Computed values

crystal  case  theory  remark  result
isolated neutral F–Re atom pair  lowest state found, E(AB) − E(A) − E(B)  scalar-relativistic LDA  not checked against measurements; lacks spin-orbit coupling, which matters here  interaction potential at an internuclear distance of 0.8 Å 162.2 eV; interaction potential at an internuclear distance of 0.9 Å 92.59 eV; interaction potential at an internuclear distance of 1 Å 52.58 eV; interaction potential at an internuclear distance of 1.1 Å 28.65 eV; interaction potential at an internuclear distance of 1.2 Å 14.18 eV; interaction potential at an internuclear distance of 1.3 Å 5.601 eV
e + SO(OH) → OH + SO+ + 2e (dissociative ionization, gas phase)  -  B2GP-PLYP-D3(BJ)//ωB97X-D3(BJ)  not checked against measurements  thermochemical threshold at 0 K 13.09 eV
gaseous SH(OiPr)  name: hydrido(isopropoxo)sulfur  B2GP-PLYP-D3(BJ)//ωB97X-D3(BJ)  not checked against measurements; the ion is at best metastable  AIE 8.41 eV
H2O(a) + O(a) → 2 OH(a) step at the nickel (111) surface  -  rev-vdW-DF2  this method missed its lab check; a lower minimum lies just before the saddle  reaction barrier referenced to the separately adsorbed reactants 0.35 eV
otherwise H-covered Si(001)-2×1, with one Ga atom just under the site  reaction B2H6(g) → BH3* + BH3(g) (dissociative adsorption) at the two atoms of one dimer (bare Si and bare Si), 2.36 nm² cell  r²SCAN+rVV10  -  r(B-Si), bond formed, in the product geometry 2.10 Å
Σ7 (41-50) twin boundary in WC-type WC  -  DFT-r2SCAN  not checked against measurements  ideal work of separation referenced to relaxed pristine surfaces 5.20 J/m²; bulk cleavage energy on the grain boundary planes 8.46 J/m²
GaN  H_N, charge-neutral defect, H relaxed from the lattice site to an interstitial-like position next to a vacancy  DFT-r2SCAN  -  distance r(H–Ga) to the 4th nearest Ga (counting atoms neighbouring H or its site before relaxation) 2.74 Å; H–Ga bond-stretching force constant (4th closest Ga atom among the neighbours of H and of its original site) 0.5 eV/Å²
Pt in place of one Cu atom 3.7 Å below the Cu(110) surface  -  rev-vdW-DF2  this method missed its lab check on pure metals  substitution energy of Pt for Cu relative to bulk Pt and bulk Cu -0.57 eV
polar orthorhombic (Pca21) HfO2 with Sc on 6.25% of the cation sites and Nb on 6.25% of the cation sites  stress-free, one quasi-random Hf28Sc2Nb2O64 cell, single domain, axis 1 the long one and 3 along the polarization as counted from fluorite  DFT-HSE06  not checked against measurements  piezoelectric strain coefficient d33 -1.5 pm/V; piezoelectric strain coefficient d31 -5.1 pm/V; piezoelectric strain coefficient d32 -1.5 pm/V; piezoelectric strain coefficient d15 -4.2 pm/V; piezoelectric strain coefficient d24 5.9 pm/V; d33,f (clamped film, along c) -3.24 pm/V
CH3C(CH2)OH/Mo(110) adsorption system  -  r²SCAN+rVV10//rev-vdW-DF2  the same calculation in rev-vdW-DF2 missed its lab check  E_ads (negative if bound) -2.12 eV; formation energy relative to CH4(g), H2O(g) and H2(g) 1.61 eV
a free-standing (201) film of 3 cation layers cut from antipolar orthorhombic (Pbca) ZrO2  indexed on a 10.1 × 5.3 × 5.1 Å cell, bare  r²SCAN+rVV10  this method missed its lab check; the film left that phase as it relaxed, and what it became depends on the search  expansion (+) or contraction (−) of the 1–2 cation layer spacing relative to bulk (numbering starts at the outermost layer, both faces averaged) -8.1 %
Ni_6 on clean α-Al2O3(0001)  minimum-energy configuration found, non-reacted with the surface  r²SCAN+rVV10  this method missed its lab check; the flat form isn't level  cluster binding energy per atom vs. separated adatoms on the surface (positive = bound) 1.39 eV; adatom detachment energy (one atom, final state an isolated adatom) 1.84 eV; energy per atom relative to the bulk metal 1.42 eV; binding energy per atom relative to free atoms (positive = bound) 3.43 eV; ΔE of fission into supported clusters of size 4 and 2 2.77 eV; ΔE of fission into supported clusters of size 3 and 3 3.18 eV
α-cristobalite SiO2(101) with 4.9 single silanols per nm²  reaction O-Hf(NEtMe)3* + tBuOH → O-Hf(NEtMe)2(OtBu)* + HNEtMe (co-reactant's ligand exchange; following O-H* + Hf(NEtMe)4 → O-Hf(NEtMe)3* + HNEtMe; the grafted Hf is bonded to one O and one OH of the surface), 1.63 nm² cell  rev-vdW-DF2//r²SCAN+rVV10  not checked against measurements  adsorption energy prior to reaction, negative for binding -0.89 eV; energy change on going from the separated reactants to the separated products -0.58 eV; best-site reaction energy including product desorption, from separated reactants to separated products (best of the sites found) -0.79 eV; pre-desorption reaction energy, from separated reactants to adsorbed products -1.28 eV; energy needed to release the adsorbed product into the gas phase 0.70 eV
In-Ga-Zn oxide (amorphous, 1:4:1 metal atomic ratio)  Ga atom (with a share of the trapped electrons; neighbours O at 1.89, 1.97 and 1.99 Å; nearest metal Zn at 2.37 Å; 2.51 Å from the defect) at interstitial H (charge -1; as a hydroxyl; nearest metals Ga at 2.4 Å, Ga at 2.4 Å, Ga at 2.4 Å, Ga at 2.5 Å and Ga at 2.8 Å)  LAK ΔSCF on r²SCAN geometries  not checked against measurements; a learned potential made the glass; it may ionize in a larger cell; metals trap two of the electrons, and in HSE06 such forms are almost never as stable as charge +1; without the cell's charged background, about 0.2 eV higher per unit of positive charge  Ga 2p core-level binding energy shift relative to the Ga average in the defect-free film -0.85 eV
the aqueous cleavage of the Sc-N bond of Sc(OH)2(H2O)-NHSc(OH)2(H2O) (a cluster model of ScN) by H2O2 (keeping its O-O bond)  3 further explicit waters, etchant at 1 mol/L, a path on which the metal first binds the new group  ωB97M-V/SMD//B3LYP-D4  this method missed its lab check; includes the metal's uptake of water; the metal may hold too few waters; forms with a further bridge, which can be much lower, were left out  ΔE_elec of the reactant complex vs. separated reactants -136.9 kJ mol⁻¹; electronic energy of the Sc–O bond-forming first transition state with respect to the separated reactants -129.8 kJ mol⁻¹; Eel(INT1, bond intact, new non-water group on the metal) − Eel(separated reactants) -151.3 kJ mol⁻¹; electronic energy change from the isolated reactants to transition state 2 (hydrogen transfer) -144.6 kJ mol⁻¹; electronic energy of the second reaction intermediate referenced to the free reactants (before bond cleavage, metal bearing a new non-water ligand) -154.7 kJ mol⁻¹; electronic energy of TS3 (Sc–N bond cleavage and H transfer) relative to separated reactants -104.0 kJ mol⁻¹
tetragonal (P42/nmc) ZrO2 co-doped with 6.25 at.% Ba and 6.25 at.% W (cation basis)  0 GPa, Zr28Ba2W2O64 quasirandom supercell, single configuration  DFT-r2SCAN  not checked against measurements; the tetragonal cell is distorted, and is tetragonal only on average  tr(ε∞)/3 5.05
hexagonal ZnO (P63mc) with Cd substituting for 6.25% of the Zn atoms (2.6×10²¹ cm⁻³)  regularly spaced neutral dopants, constrained to the pristine r2SCAN cell, no SO coupling  HSE06 on r²SCAN geometries  not checked against measurements  valence-band shift ΔEv relative to the undoped crystal, aligned at the host cores 0.063 eV; spectral weight retained by the valence band edge 92 %; proportion of the VBM wavefunction residing on Cd 2.9 %; doping-induced conduction band edge shift (aligned at the host cores) -0.078 eV; remaining spectral weight at the bottom of the conduction band 99 %; Cd character at the bottom of the conduction band 6.7 %
initially bare bixbyite In2O3(111), after adsorbing 6.8 H per nm²  reaction H(g) → H(surface), 1.78 nm² cell  rev-vdW-DF2//r²SCAN+rVV10  not checked against measurements; a rebuilt layer, which a real surface needn't reach; electrons probably enter the slab's conduction band, so it's sensitive to the cell and method  avg. reaction energy, zero to current coverage -2.67 eV
polar orthorhombic Pca2₁ HfO2 with Al on an Hf site paired with a vacant O site at the 180° domain wall on (010)  wall propagation by O passage through the cation plane, tetragonal mode flipped with zero polar-layer shift (local Pbca stacking), total defect charge +1, sites (0, 0, 0) and (-0.25, -0.25, -0.25) of the nonpolar prototype cell, 3-fold O site, areal pair density 1/(53 Å²)  r²SCAN+rVV10  not checked against measurements; the defect partly reverses its neighbours; the defect changes its form as the wall passes; a layer can be half reversed, so the wall's places are only nominal; uncorrected for its images' field, which can attract the wall  domain-wall step barrier through the defect, easier direction 0.826 eV; barrier to the wall stepping through the defect in the less favourable direction 0.890 eV; Ea for domain-wall motion past the defect (overall, easy direction) 1.125 eV; maximum cumulative energy rise as the domain wall passes the defect, harder direction 1.361 eV
NH-terminated TiN(111) (1 ML of NH on the sites of the next N layer)  surface N atom (bonded to 3 Ti, and to Si of the adsorbate; 0.1 Å above the adsorbate-free surface's top heavy atom) beside the adsorbed product of the step N-H* + SiMe3(NMe2) → N-SiMe3* + HNMe2, coverage = 1.08/nm2  r²SCAN ΔSCF on r²SCAN+rVV10 geometries  its lab check passed, but had no case like this; an idealized termination; the product may have lower forms  N 1s binding energy (referenced to the Fermi level, calibrated to one measured line) 396.39 eV; XPS chemical shift of N 1s from the substrate component -0.82 eV; initial-state N 1s chemical shift referenced to the substrate signal -1.16 eV; final-state component of the N 1s CLS (referenced to the substrate line) 0.34 eV
amorphous WO3 with 4.1 OH per nm² (a model of tungsten's native oxide) versus amorphous HfO2 with 6.7 OH per nm²  initial uptake of MoO2Cl2 after the inhibitor acetylacetone (enol) (100 Pa; a layer with a one-molecule gap in each cell wherever it stays), precursor at 10 Pa  transition-state theory on optB88-vdW//r²SCAN+rVV10 (no better than guessing on published processes)  r2SCAN+rVV10 missed its lab check on sticking probabilities; first steps on ideal surfaces, not a film's selectivity; one patch of a glass that a learned potential made; the limits are for a further step that takes 1 s or no time; this approach missed its lab check on selectivity; uptake on HfO2 is rough; uptake on oxidised W is rough  lower bound on log₁₀(r_W,ox/r_HfO2) for oxidized W at 250 °C -2.4; log10 of the oxidized-W/HfO2 uptake rate ratio, upper limit, at 250 °C -0.6
the aqueous cleavage of the Si-O bond of Si(OH)3-OZr(OH)3 (a cluster model of a silicate of Zr) by HF2⁻  3 further explicit waters, etchant at 1 mol/L, associative path  r²SCAN-D4/SMD//B3LYP-D4  this method missed its lab check; includes the metal's uptake of water; the metal may hold too few waters; forms with a further bridge, which can be much lower, were left out  G(reactant complex) − G(separated reactants) at 25 °C -55.7 kJ mol⁻¹; ΔG‡(TS1) vs. separated reactants (Si–F formation, 25 °C) -18.3 kJ mol⁻¹; relative Gibbs energy of intermediate 1 (adduct, 25 °C, separated reactants = 0) -25.5 kJ mol⁻¹; relative Gibbs energy of TS2 (hydrogen transfer, 25 °C, separated reactants as zero) -8.7 kJ mol⁻¹; ΔG(separated reactants → adduct Int2) at 25 °C -24.4 kJ mol⁻¹; Gibbs free energy of TS3 (Si-O bond cleavage) relative to the separated reactants at 25 °C -24.0 kJ mol⁻¹
Si DB with Si_2O backbonding near the interface of HfO2/SiO2/Si(001)  0.5 Å into the Si from interface 4, the lower (001) face of Si against SiO2, total charge +1, reaction: Si-H → bare Si + H in a nearby bond  DFT-r2SCAN  one path at one site in one model; only H's modes are counted; the same calculation in HSE06 missed its lab check  vibrational zero-point term in the forward activation barrier for ¹H -0.065 eV; ΔE_ZPE‡ (forward, D) -0.046 eV; zero-point correction to the reverse barrier with hydrogen -0.047 eV; ZPE(transition state) − ZPE(final state) for deuterium -0.034 eV; ΔE_ZPE (reaction, H) -0.018 eV; ZPE correction to ΔE_rxn with D in place of H -0.013 eV
gaseous SiBr2  10 Pa in a N2 background of 100 Pa  unimolecular rate theory on CCSD(T)//PBE0-D3(BJ)  the same calculation in ωB97M-V missed its lab check on main-group rates  log₁₀ k_uni,tot (s⁻¹), upper bound for one-step decomposition at T = 100 °C -39.2; log₁₀ k_uni,tot (s⁻¹), upper bound for one-step decomposition at T = 200 °C -28.9; log₁₀ k_uni,tot (s⁻¹), upper bound for one-step decomposition at T = 300 °C -22.2; log₁₀ k_uni,tot (s⁻¹), upper bound for one-step decomposition at T = 400 °C -17.6
In-Ga-Zn oxide (amorphous, 2:1:2 metal atomic ratio)  In atom (with a share of the trapped electrons; neighbours O at 2.15, 2.18, 2.19, 2.24 and 2.41 Å; nearest metal Ga at 2.73 Å; 1.94 Å from the defect) at an O vacancy (charge 0; the missing O was bonded to 1 In and 2 Ga; nearest metals Ga at 1.2 Å, In at 1.9 Å, Ga at 2.1 Å, Ga at 3.3 Å and Zn at 3.4 Å)  DFT-r2SCAN  not checked against measurements; a learned potential made the glass; it may ionize in a larger cell; with the core hole its sign may differ  ΔEB(In 1s, initial state) with respect to the pristine-film In average -0.09 eV; initial-state chemical shift of the In 1s XPS binding energy from the same atom's defect-free value 0.30 eV
antipolar Pbca phase of ZrO2 with Lu and Ta substituted on 12.5% and 12.5% of the cation sites, respectively  0 GPa, Zr24Lu4Ta4O64 quasirandom supercell, single configuration  r²SCAN+rVV10  -  Bader charge of Lu (average) 2.22 e; Bader charge of Zr (average) 2.69 e; Bader charge of Ta (average) 3.04 e; Bader charge of O (average) -1.34 e
H_i near the amorphous SiO2/amorphous InGaZnO4 interface, model 2  amorphous SiO2 layer, 5.0 Å away from interface 2, bonded to 1 oxygen when the charge is +1 and to 1 silicon when it is -1  HISS  one site in one model; a metastable level in HSE06; the same calculation in HSE06 missed its lab check  trap energy ET − EV for the 0/-1 transition, with respect to the a-InGaZnO4 valence band 2.44 eV
amorphous InGaZnO4  O atom (bonded to 1 In, 1 Ga and 2 Zn; 3.01 Å from the defect) at an O vacancy holding one H (charge -1; as H on metal; the missing O was bonded to 3 In; nearest metals In at 1.9 Å, In at 2.0 Å, In at 2.2 Å, Zn at 3.0 Å and In at 3.1 Å)  DFT-r2SCAN  not checked against measurements; a learned potential made the glass; it may ionize in a larger cell; metals trap two of the electrons, and in HSE06 such forms are almost never as stable as charge +1; without the cell's charged background, about 0.2 eV higher per unit of positive charge; with the core hole its sign may differ  ΔEB(O 1s, initial state) with respect to the pristine-film O average 0.61 eV; initial-state chemical shift of the O 1s XPS binding energy from the same atom's defect-free value 0.23 eV
the gas-phase reaction SnF4(NH3) → SnF4 + NH3  -  a collision-limit estimate on ωB97M(2)//PBE0-D3(BJ)  not checked against measurements  upper-limit estimate of log10(k∞ / s⁻¹) at T = 200 °C 4.5; upper-limit estimate of log10(k∞ / s⁻¹) at T = 300 °C 6.6; upper-limit estimate of log10(k∞ / s⁻¹) at T = 400 °C 8.1
additional H atom in a-Pd78Cu6Si16  in one simulation cell, at the highest saddle point of the most favorable long-range diffusion path, 1.70, 1.74 and 1.75 Å from neighboring Pd atoms, excluding zero-point energy  PBEsol on rescaled r²SCAN geometries  the same calculation in r2SCAN missed its lab check on diffusion barriers; a lowest site has an imaginary mode, so a lower one may exist; for H in metallic glasses such barriers are mostly above the measured ones; a learned potential made the glass  energy barrier to diffusion E_diff 0.29 eV
vacuum-separated HfO2 (101) slab containing 12 cation layers and constructed from the monoclinic structure (space group P21/c)  clean surface  r²SCAN+rVV10  not checked against measurements  cation layer 1 effective coordination number (layers numbered from the surface, mean of top and bottom) 4.8; cation layer 2 effective coordination number (layers numbered from the surface, mean of top and bottom) 5.9; cation layer 3 effective coordination number (layers numbered from the surface, mean of top and bottom) 6.7; cation layer 4 effective coordination number (layers numbered from the surface, mean of top and bottom) 6.7; cation layer 5 effective coordination number (layers numbered from the surface, mean of top and bottom) 6.7; cation layer 6 effective coordination number (layers numbered from the surface, mean of top and bottom) 6.7
Ga2O3 in the amorphous phase  Ga atom (bonded to 4 O; 2.87 Å from the defect) at interstitial H (charge -1; as H on metal; nearest metals Ga at 1.6 Å, Ga at 2.4 Å, Ga at 2.6 Å, Ga at 2.9 Å and Ga at 2.9 Å)  DFT-r2SCAN  such values missed their lab check; a learned potential made the glass; the structure isn't a minimum in HSE06; usually not the lowest form at this charge  C_Q(⁷¹Ga) 17.6 MHz; η (EFG) 0.76